First-principles data

* Ge dangling bond (backed by two Si and one Ge) with added SH near the interface of SiO2 on relaxed Si0.25Ge0.75(001), 1.4 Å into the Si0.25Ge0.75 from interface 1: HSE (remark: one site in one model; the site was built around H, so may be tight; a lower structure may be missing; its depth differs with its charge; not checked against measurements) binding energy with respect to a gas-phase SH radical, positive when bound, with charge q = 0 before and after 1.97 eV, E$_b$ (positive = bound) vs. free SH radical, E$_F$ = E$_{VBM}$ of Si$_{0.25}$Ge$_{0.75}$ 1.97 eV, binding energy (positive if bound) relative to a free SH radical, Fermi level at mid-gap of Si$_{0.25}$Ge$_{0.75}$ 1.97 eV, binding energy of SH (positive for bound) referenced to the free SH radical, E$_F$ at the conduction-band minimum of Si$_{0.25}$Ge$_{0.75}$ 1.65 eV